{"formula": "Ni3Pd7", "sg": "C2/m", "xc": "DFT (r2SCAN)", "energy of the lowest non-ferromagnetic order relative to the ferromagnetic state [meV per magnetic atom]": 41.4}